crystal & case & method & remark & result \\
\hline
amorphous InGaZnO4 (cooled at 3 K/ps) & O atom (bonded to 1 Ga and 3 Zn; 3.16 Å from the defect) at interstitial H (charge -1; as a hydroxyl; nearest metals Zn at 2.5 Å, Ga at 2.7 Å, Ga at 2.8 Å, Zn at 2.8 Å and In at 2.9 Å) & HSE06 on r2SCAN geometries & such values missed their lab check; a learned potential made the glass; metals trap two of the electrons, and in HSE06 such forms are almost never as stable as charge +1 & quadrupole coupling C_Q of ¹⁷O 2.59 MHz \\
non-crystalline In–Ga–Zn oxide with [In]:[Ga]:[Zn] = 1:3:2 & O atom (bonded to 1 Ga and 2 Zn; 3.19 Å from the defect) at an O vacancy (charge +2; the missing O was bonded to 3 Ga; nearest metals Ga at 1.9 Å, Ga at 1.9 Å, Ga at 2.4 Å, Zn at 2.7 Å and Zn at 3.1 Å) & HSE06 on r2SCAN geometries & such values missed their lab check; a learned potential made the glass & quadrupole coupling C_Q of ¹⁷O 4.56 MHz \\
non-crystalline In–Ga–Zn oxide with [In]:[Ga]:[Zn] = 1:1:2 & O atom (bonded to 1 In, 1 Ga and 2 Zn; to 1 Ga and 3 Zn without the defect; 3.28 Å from the defect) at an O vacancy holding one H (charge +1; as H on metal; the missing O was bonded to 1 In, 1 Ga and 2 Zn; nearest metals Zn at 1.6 Å, In at 2.0 Å, Ga at 2.5 Å, Zn at 3.1 Å and Zn at 3.3 Å) & HSE06 on r2SCAN geometries & such values missed their lab check; a learned potential made the glass; includes a lasting rearrangement of the glass & quadrupole coupling C_Q of ¹⁷O -3.00 MHz \\
non-crystalline In–Ga–Zn oxide with [In]:[Ga]:[Zn] = 1:3:6 & O atom (bonded to 1 In and 3 Zn; to 3 Zn without the defect; 3.48 Å from the defect) at interstitial H (charge -1; as a hydroxyl; nearest metals Zn at 2.5 Å, Zn at 2.6 Å, Zn at 2.7 Å, Ga at 2.8 Å and Ga at 2.8 Å) & LAK on r2SCAN geometries & such values missed their lab check; a learned potential made the glass; metals trap two of the electrons, and in HSE06 such forms are almost never as stable as charge +1 & quadrupole coupling C_Q of ¹⁷O 3.14 MHz \\
non-crystalline In–Ga–Zn oxide with [In]:[Ga]:[Zn] = 2:1:1 & O atom (bonded to 2 In and 1 Ga; 2.26 Å from the defect) at an O vacancy holding two H (charge +2; as one H on metal and a hydroxyl; the missing O was bonded to 4 In; nearest metals In at 2.0 Å, In at 2.3 Å, In at 2.4 Å, In at 2.7 Å and In at 3.6 Å) & LAK on r2SCAN geometries & such values missed their lab check; a learned potential made the glass & quadrupole coupling C_Q of ¹⁷O 4.54 MHz \\
amorphous Ga2O3 & O atom (bonded to 3 Ga; 2.90 Å from the defect) at an O vacancy holding one H (charge +1; as H on metal; the missing O was bonded to 3 Ga; nearest metals Ga at 1.7 Å, Ga at 1.9 Å, Ga at 2.1 Å, Ga at 3.3 Å and Ga at 3.4 Å) & HSE06 on r2SCAN geometries & such values missed their lab check; a learned potential made the glass & quadrupole coupling C_Q of ¹⁷O 6.06 MHz \\
amorphous In-Ga-Zn oxide (In:Ga:Zn = 1:1:4) & O atom (bonded to 1 Ga and 2 Zn; to 1 Ga and 3 Zn without the defect; 3.37 Å from the defect) at an O vacancy (charge +2; the missing O was bonded to 1 In and 3 Zn; nearest metals Zn at 2.0 Å, Zn at 2.3 Å, In at 2.4 Å, Zn at 2.6 Å and Zn at 3.3 Å) & HSE06 on r2SCAN geometries & such values missed their lab check; a learned potential made the glass & quadrupole coupling C_Q of ¹⁷O -3.20 MHz \\
non-crystalline In–Ga–Zn oxide with [In]:[Ga]:[Zn] = 3:1:2 & O atom (of a hydroxyl; neighbours Zn at 2.02 Å (which has 4 O), In at 2.13 Å (5 O), In at 2.38 Å (5 O); H at 0.970 Å; 0.97 Å from the defect) at interstitial H (charge +1; as a hydroxyl; nearest metals Zn at 2.5 Å, In at 2.5 Å, Zn at 2.7 Å, In at 2.8 Å and Ga at 3.5 Å) & r2SCAN meta-GGA & such values missed their lab check; a learned potential made the glass; includes a lasting rearrangement of the glass & quadrupole coupling C_Q of ¹⁷O -6.02 MHz; field-gradient asymmetry η 0.59 \\
amorphous indium gallium oxide with an atomic In:Ga ratio of 3:1 & O atom (bonded to 3 In; 3.33 Å from the defect) at an O vacancy holding one H (charge +1; as H on metal; the missing O was bonded to 3 In and 1 Ga; nearest metals Ga at 1.7 Å, In at 2.2 Å, In at 2.5 Å, Ga at 3.3 Å and In at 3.4 Å) & HSE06 on r2SCAN geometries & such values missed their lab check; a learned potential made the glass & quadrupole coupling C_Q of ¹⁷O 4.36 MHz \\
amorphous gallium zinc oxide with an atomic Ga:Zn ratio of 1:2 & O atom (bonded to 2 Ga and 1 Zn; 2.72 Å from the defect) at interstitial H (charge -1; as H on metal; nearest metals Zn at 1.6 Å, Zn at 1.8 Å, Ga at 2.8 Å, Ga at 2.9 Å and Ga at 3.1 Å) & HSE06 on r2SCAN geometries & such values missed their lab check; a learned potential made the glass; usually not the lowest form at this charge & quadrupole coupling C_Q of ¹⁷O 5.36 MHz \\
non-crystalline In–Ga–Zn oxide with [In]:[Ga]:[Zn] = 10:1:1 & O atom (bonded to 3 In and 1 Zn; 3.43 Å from the defect) at interstitial H (charge +1; as a hydroxyl; nearest metals In at 2.5 Å, In at 2.7 Å, Ga at 2.7 Å, In at 2.8 Å and In at 2.9 Å) & HSE06 on r2SCAN geometries & such values missed their lab check; a learned potential made the glass; includes a lasting rearrangement of the glass & quadrupole coupling C_Q of ¹⁷O 1.43 MHz \\
amorphous indium zinc oxide with an atomic In:Zn ratio of 1:1 & O atom (bonded to 2 In and 3 Zn; 3.38 Å from the defect) at an O vacancy (charge 0; the missing O was bonded to 2 In and 1 Zn; nearest metals Zn at 1.7 Å, In at 1.7 Å, In at 2.1 Å, In at 3.2 Å and In at 3.4 Å) & r2SCAN meta-GGA & such values missed their lab check; a learned potential made the glass; the sign means little, as η is near 1 & quadrupole coupling C_Q of ¹⁷O -1.80 MHz; field-gradient asymmetry η 0.93 \\
am-In$_{2}$O$_{3}$ & O atom (bonded to 4 In; 3.37 Å from the defect) at an O vacancy holding one H (charge +1; as H on metal; the missing O was bonded to 3 In; nearest metals In at 1.9 Å, In at 2.0 Å, In at 2.9 Å, In at 3.6 Å and In at 3.7 Å) & LAK on r2SCAN geometries & such values missed their lab check; a learned potential made the glass & quadrupole coupling C_Q of ¹⁷O -3.08 MHz \\
amorphous In-Ga-Zn oxide (In:Ga:Zn = 5:1:6) & O atom (bonded to 2 In and 2 Zn; 2.84 Å from the defect) at interstitial H (charge -1; as H on metal; nearest metals Zn at 1.7 Å, In at 2.0 Å, In at 2.6 Å, Zn at 3.0 Å and Ga at 3.1 Å) & r2SCAN meta-GGA & such values missed their lab check; a learned potential made the glass; usually not the lowest form at this charge; the sign means little, as η is near 1 & quadrupole coupling C_Q of ¹⁷O 3.11 MHz; field-gradient asymmetry η 0.91 \\
amorphous gallium zinc oxide with an atomic Ga:Zn ratio of 2:1 & O atom (bonded to 2 Ga and 1 Zn; 3.89 Å from the defect) at interstitial H (charge +1; as a hydroxyl; nearest metals Ga at 2.2 Å, Ga at 2.3 Å, Ga at 2.6 Å, Ga at 2.8 Å and Ga at 3.4 Å) & LAK on r2SCAN geometries & such values missed their lab check; a learned potential made the glass & quadrupole coupling C_Q of ¹⁷O 4.15 MHz \\
non-crystalline In–Ga–Zn oxide with [In]:[Ga]:[Zn] = 4:1:1 & O atom (bonded to 1 In, 1 Ga and 2 Zn at 1.84 to 2.31 Å), no defects, quench #1 & LAK on r2SCAN geometries & such values missed their lab check; a learned potential made the glass & quadrupole coupling C_Q of ¹⁷O 3.42 MHz \\